Calculated properties

[r2SCAN+rVV10] SiMe3Cl adsorbed on hydroxylated monoclinic ZrO2(001), with 7.5 bridging OH per nm², molecularly adsorbed at 0.93 per nm² (remark: at best metastable, as a reacted form is lower in r2SCAN+rVV10): adsorbate net charge from Bader analysis = 0.02 e, ΔE_vac on adsorption = -0.70 eV
[r²SCAN] amorphous indium gallium zinc oxide with an atomic ratio of In:Ga:Zn = 1:4:1, Ga atom (bonded to 5 O; to 4 O without the defect; 2.41 Å from the defect) at interstitial H (charge -1; as a hydroxyl; nearest metals Ga at 2.4 Å, Ga at 2.4 Å, Ga at 2.5 Å, In at 2.6 Å and Ga at 2.8 Å) (remark: not checked against measurements; a learned potential made the glass; metals trap two of the electrons, and in HSE06 such forms are almost never as stable as charge +1; includes a lasting rearrangement of the glass; without the cell's charged background, about 0.2 eV higher per unit of positive charge; with the core hole its sign may differ): initial-state Ga 1s core-level binding energy shift relative to the Ga average in the defect-free film = 0.00 eV, Ga 1s binding energy shift without final-state effects, relative to the same atom in the absence of the defect = -0.45 eV
[r2SCAN+rVV10] one S atom on free-standing graphene with a four-atom hole (one C and its three neighbours), activated complex for permeation (remark: bonds of the sheet break open; within the noise): 3rd highest harmonic wavenumber of the guest with the sheet frozen = 66 cm⁻¹
[rev-vdW-DF2] inward migration of B at Al-terminated γ-TiAl(110), indices of the four-atom cell, 1.5 B atoms/nm², from its most stable site on the surface to that up to 2.15 Å deep (remark: not checked against measurements): energy barrier for the entire pathway, neglecting zero-point vibrational energy = 1.04 eV, ΔE_ZPE (transition state minus initial state) = -0.01 eV, kinetic prefactor (300 °C) = 6.8e+12 s⁻¹
[B3LYP-D4/C-PCM with no outer waters] aqueous [Ti(C4H5O6)(OH)2(H2O)2]⁺, distorted octahedral, singlet, ligand bound by 1 alcohol O and 1 alcohol OH, protonated at carboxyl O ×2 and coordinated alcohol O; ligand, in any protonation state: L-tartrate: maximum harmonic vibrational wavenumber = 3812 cm⁻¹
[r2SCAN on HSE06 geometries] cubic Y2O3 in No. 206, Bi-on-Y substitution, charge -3, spin 1/2, on the Y site with 6 O at a mean 2.28 Å, about C1 symmetry, nucleus: Y with 6 O at 2.13 to 2.48 Å, 3.28 Å from the atom with the most spin (remark: this charge is never the stable one): spin density integrated over the atom's Voronoi cell = 0.082 electrons
[HSE06-D3(BJ)//r2SCAN+rVV10] Ge(100)-2×1 with the dangling bond of every dimer atom saturated by one Br, etch step (*Ge)GeBr3 + HCl(g) → *GeH + GeBr3Cl(g) (HCl breaking the last Ge-Ge back bond; once the site has reacted with 2 Br2), A_cell = 1.28 nm² (remark: not checked against measurements; includes the strain of a crowded layer; may include the relief of strain in an etched pit; other bonds change too): ΔE_rxn with reactants and products at infinite separation = -1.79 eV, final-state energy relative to the separated reactants (products still adsorbed) = -2.19 eV, desorption energy of the gas-phase product = 0.40 eV
[r²SCAN] amorphous In-Ga-Zn oxide (In:Ga:Zn = 3:1:2), O atom (neighbours Ga at 1.85 Å (which has 4 O), Zn at 1.92 Å (3 O), In at 2.05 Å (5 O), Zn at 2.49 Å (6 O); 2.87 Å from the defect) at an O vacancy holding one H (charge +1; as H on metal; the missing O was bonded to 1 In and 2 Zn; nearest metals Zn at 1.9 Å, Zn at 2.0 Å, In at 2.1 Å, In at 3.3 Å and Ga at 3.4 Å) (remark: such values missed their lab check; a learned potential made the glass): ¹⁷O QCC (C_Q) = 4.24 MHz, quadrupolar asymmetry = 0.63
[r2SCAN+rVV10] Au(100) slab, initially bare, with Cl surface coverage of 5.9 atoms per square nanometre, reaction HCl(g) → Cl(surface) + 1/2 H2(g), 1.34 nm² slab cell (remark: this method missed its lab check): average ΔE of reaction over the coverage range from zero to the present coverage = -0.53 eV
[r2SCAN+rVV10] hydrogenated amorphous silicon carbide (a-SiC:H, 42 at.% H, Si40C44H60 cell), reaction Si-H + H2S → Si-SH + H2 of one molecule with one Si-H bond, at one 1.5 Å bond picked for a low transition state, with the attacked Si bonded to 1 H and 3 C, and the leaving H to 1 Si, at the transition state (remark: the glass is a bond-switching model): imaginary frequency (rest of the glass fixed) = 605 cm⁻¹, interatomic distance from the attacked Si center to the leaving-group H = 1.85 angstrom, d(Si–S) between the attacked atom and the S from the molecule = 2.70 angstrom, interatomic distance between the reacting molecule's S and the migrating H = 1.96 angstrom, leaving-H to transferred-H distance = 0.85 angstrom
[rev-vdW-DF2//r2SCAN+rVV10] ScF3 (bulk) in Pm-3m, etch reaction ScF3(s) + 2 CH3SH(g) → ScF(SCH3)2(g) + 2 HF(g) (remark: only r2SCAN+rVV10 has a lab check's verdict): overall ΔE per removed atom = 5.13 eV
[r2SCAN on HSE06 geometries] polar orthorhombic HfO2 in No. 29, C-on-O substitution next to a C-on-O substitution, charge +1, spin 1/2, on the O site with 4 Hf at a mean 2.18 Å and the O site with 4 Hf at a mean 2.18 Å, about C1 symmetry, nucleus: O with 4 Hf at 2.11 to 2.33 Å, 3.48 Å from the atom with the most spin (remark: the electron may be partly the host's own): ¹⁷O quadrupole coupling constant = -1.33 MHz, spin density integrated over the atom's Voronoi cell = 0.028 electrons
[HSE06 on r2SCAN geometries] amorphous indium gallium oxide with an atomic In:Ga ratio of 1:5, Ga atom (bonded to 4 O at 1.84 to 1.89 Å) (the highest in coupling of 3 such), defect-free, melt-quenched sample 3 (remark: such values missed their lab check; a learned potential made the glass): C_Q (e²qQ/h) of ⁷¹Ga = 13.0 MHz
[HSE06 on r2SCAN geometries] amorphous indium zinc oxide with an atomic In:Zn ratio of 2:1, O atom (neighbours Zn at 2.06 Å (which has 4 O), In at 2.14 Å (3 O), In at 2.18 Å (6 O), In at 2.22 Å (6 O); 2.82 Å from the defect) at an O vacancy holding one H (charge -1; as H on metal; the missing O was bonded to 3 In; nearest metals In at 1.8 Å, In at 2.1 Å, In at 2.7 Å, In at 3.5 Å and In at 3.6 Å) (remark: such values missed their lab check; a learned potential made the glass; it may ionize in a larger cell; metals trap two of the electrons, and in HSE06 such forms are almost never as stable as charge +1; the sign means little, as η is near 1): ¹⁷O QCC (C_Q) = 1.26 MHz, quadrupolar asymmetry = 0.93
[HSE06] rhombohedral LaAlO3 in R-3c, Fe on Al's site (remark: may be too deep; less sure for a partly filled d or f shell; r2SCAN misplaces the host's 4f levels; a charge may not be stable; the host's gap may be too narrow; this method missed its lab check): double donor level (2+/+) above Ev = 0.89 eV, double donor level (2+/+) below Ec = 4.59 eV, donor level (+/0) above Ev = 0.98 eV, donor ionization energy (+/0) = 4.50 eV
[rev-vdW-DF2] HCOOH* → CHOH* + O*, Ru(0001), 1.9 chd nm⁻² precoverage, 1.59 nm² cell, chd: 1,3-cyclohexadiene (remark: this method missed its lab check on clean surfaces' barriers): transition-state energy relative to the adsorbed reactant = 0.66 eV
[HSE06 ΔSCF on r2SCAN+rVV10 geometries] clean MgO(100), F atom (in C5HF6O2; bonded to C; one of 6 alike) of reacted hexafluoroacetylacetone (enol) (split into C5HF6O2 (on Mg) and H (on O)), coverage = 0.71/nm2 (remark: its lab check passed, but had no case like this; other products may be lower): F 1s core ionization energy (relative to the vacuum level of the surface with no adsorbate, calibrated using one experimental peak) = 693.03 eV
[G0W0@ωB97X-D3(BJ)//ωB97X-D3(BJ)] gaseous InI, name: indium monoiodide: binding energy of occupied level 1, counted from the highest, with levels of like energy grouped = 8.8 eV
[r2SCAN on r2SCAN+rVV10 geometries] Si(100)-(2×1), with one F on each dimer atom, C atom (bonded to 3 H and N; C-N 1.47 Å; one of 2 alike) of intact adsorbed Sn(NMe2)4, coverage 0.85 per nm² (remark: at best metastable, as a reacted form is lower): ground-state Bader charge of C = 0.32 e, Bader charge on core-ionised C, counting the hole's positive charge = -0.81 e, adsorbate's uptake of Bader electrons in response to core ionisation (overstates the charge transfer) = 0.16, difference between the highest and lowest initial-state C 1s shifts of like atoms = 0.14 eV
[B3LYP-D4/C-PCM] the second transition state in the aqueous cleavage of the Si-O bond of Si(OH)F2-OSiH3 (a cluster model of SiO2) by H3PO4, no further explicit waters, etchant at 1 mol/L, associative path; at this point: H transfer: interatomic distance r(Si-O) for the bond to the departing group = 1.803 angstrom, absolute value of the imaginary frequency = 567 cm⁻¹
[HSE06 at r2SCAN's lattice] α-Al2O3 in R-3c, C on O's site next to F on O's site, charge -3, C1 symmetry, local vibrational mode: the highest of 2 (remark: its lab check passed, but had no case like this): harmonic vibrational frequency (80-site supercell, single k-point) = 1006 cm⁻¹
[HSE06-D3(BJ)//r2SCAN+rVV10] α-cristobalite SiO2(101) with 4.9 single silanols per nm², reaction O-Mg(C5H5)* + N2H4 → O-Mg(NHNH2)* + CpH (co-reactant's ligand exchange; following O-H* + MgCp2 → O-Mg(C5H5)* + CpH; the grafted Mg is bonded to one O and one OH of the surface), 1.63 nm² cell: calculated electronic gap of the thin slab model with its surface states prior to the reaction step = 4.80 eV, E_HOMO (slab, vs. vacuum, before reaction) = -6.37 eV, lowest unoccupied energy level of the starting slab with respect to vacuum = -1.57 eV, calculated band gap of the thin slab at the transition state (surface states included) = 4.97 eV
[r²SCAN] amorphous indium zinc oxide with an atomic In:Zn ratio of 5:1, O atom (bonded to 2 In and 1 Zn; to 3 In and 1 Zn without the defect; 3.96 Å from the defect) at an O vacancy (charge +2; the missing O was bonded to 2 In and 1 Zn; nearest metals Zn at 2.3 Å, In at 2.5 Å, In at 2.9 Å, Zn at 3.2 Å and In at 3.2 Å) (remark: not checked against measurements; a learned potential made the glass; without the cell's charged background, about 0.2 eV higher per unit of positive charge; with the core hole its sign may differ): initial-state O 1s core-level binding energy shift relative to the O average in the defect-free film = -0.43 eV, O 1s binding energy shift without final-state effects, relative to the same atom in the absence of the defect = -0.27 eV
[harmonic transition-state theory on rev-vdW-DF2] reaction NiCp(NO)* + O* → Ni(NO)* + cyclo[CH(O)CHCHCHCH]* on Ni(111) (remark: this method missed its lab check on barriers; the barrier may be too low, as DFT didn't follow the whole path; only an estimate, as no saddle converged): log10 of the forward reaction rate per site in s⁻¹ at unit coverages and 200 °C = -8.7, log10 of the forward reaction rate per site in s⁻¹ at unit coverages and 300 °C = -4.9, log10 of the forward reaction rate per site in s⁻¹ at unit coverages and 400 °C = -2.2
[PBEsol] isolated Au(ads) on biaxially strained Cu(111) (ε = −1.5%, compressive) (remark: the same calculation in r2SCAN+rVV10 missed its lab check on metal adatoms): energy change on adsorbing an isolated atom on the surface (negative if bound) = -3.271 eV
[HSE06 on r2SCAN geometries] amorphous indium gallium zinc oxide with an atomic ratio of In:Ga:Zn = 1:1:4, In atom (bonded to 5 O at 2.06 to 2.31 Å), defect-free, melt-quenched sample 5 (remark: such values missed their lab check, which had only other elements; a learned potential made the glass): C_Q(¹¹⁵In) = -297 MHz
[HSE06-D3(BJ)//r2SCAN+rVV10] clean InAs(110), etch step (*As)(*AsCl)(*Cl)2InCl → the surface without it + InCl3(g) (InCl3 leaving; once the site has reacted with 3 Cl2), 1.57 nm² slab cell (remark: not checked against measurements; the products lie above the transition state; the saddle covers only part of the step): activation barrier = 0.69 eV, maximum energy climb along the path through desorption, from any state to a later one = 1.85 eV
[PBEsol] calcium-doped tetragonal HfO2 (space group P42/nmc) with Ca on 6.25% of its cation sites and compensating vacancies on 3.12% of its O sites, epitaxially strained to the (001) plane of the polar phase at 0% biaxial strain, in its own lowest-energy orientation, single Hf30Ca2O62 SQS (remark: the same calculation in r2SCAN+rVV10 missed its lab check; the tetragonal cell is distorted, and is tetragonal only on average): total energy relative to the ferroelectric orthorhombic (Pca2_1) film = 1.7 meV per formula unit
[HSE06] near-interfacial germanium vacancy in a SiO2/Si0.5Ge0.5 heterostructure ((001) orientation, Si0.5Ge0.5 strained to match Si), distance into Si0.5Ge0.5 from interface 2: 9.0 Å, first coordination shell of 2 Ge and 2 Si (remark: one site in one model; a nearby site is lower; a lower state of another sort isn't counted; the defect moves or rebonds away from this site; not converged with the cell's size; this method missed its lab check): effective correlation energy U for defect charge q = -2 = 0.65 eV, effective correlation energy U for defect charge q = -3 = 0.22 eV
[r2SCAN+rVV10] Pd(111)/Al0.67Sc0.33N(0001)/Pt(111) capacitor, listed top to bottom, with wurtzite Al0.67Sc0.33N, short-circuited, 8 cation planes thick, ordered alloy with zigzag chains of the rarer cation, fcc Pt and fcc Pd strained to fit the film, abrupt single-domain model, polarized toward the top interface, planes counted from the interface that the polarization points away from (remark: not checked against measurements): out-of-plane polar cation–anion displacement δz in cation plane 7 = 0.50 angstrom, out-of-plane polar cation–anion displacement δz in cation plane 8 = 0.55 angstrom
[ωB97M-V/C-PCM//B3LYP-D4] the aqueous cleavage of the Si-O bond of Si(OH)3-OSiH3 (a cluster model of SiO2) by acid hydrolysis with H3O⁺, 4 further explicit waters, etchant at 1 mol/L, associative path (remark: this method missed its lab check; in ωB97M-V/SMD it lies below a neighboring minimum, so is no barrier from that side; probably too high, as the hydronium must stay beside the bond): activation free energy from the separated reactants to the first transition state (Si–O bond formation) at 25 °C = 64.3 kJ mol⁻¹, free energy of the hydrogen-transfer transition state TS2 with respect to the isolated reactants at 25 °C = 82.1 kJ mol⁻¹
[PBE0-D3(BJ) on r2SCAN+rVV10 geometries] non-crystalline Ta3N5, one He atom (remark: not checked against measurements; a learned potential made the glass; in some cells counted from a lower form of the glass): median diffusion barrier over 5 cells (highest point on the lowest-barrier path through the glass, relative to the lowest-energy site) = 1.52 eV